r²SCAN gives H diffusion along the coincidence interface of Ir(111) with TiN(001) (surface cell ratio 16:11, misorientation 4.3°, ε1 = 3.6% and ε2 = 0.3% in TiN) (remark: this method missed its lab check; an idealized interface) an energy of substitutional H relative to the lowest-energy H configuration there of 0.79 eV and an excess energy of H on an interstitial site over the most favorable H configuration there of 0.00 eV. r²SCAN gives H diffusion along the coincidence interface of Rh(111) with N-terminated wurtzite AlN(000-1) (matched at 4:3 surface cells, rotated by 30°, AlN strained by -0.1% and -0.1%) (remark: this method missed its lab check; an idealized interface) an energy of substitutional H relative to the lowest-energy H configuration there of 0.19 eV and an excess energy of H on an interstitial site over the most favorable H configuration there of 0.00 eV. PBEsol gives diffusion of hydrogen in bulk iridium (remark: the same calculation in r2SCAN missed its lab check) an energy of substitutional H relative to the lowest-energy H configuration there of 0.99 eV and an excess energy of H on an interstitial site over the most favorable H configuration there of 0.00 eV.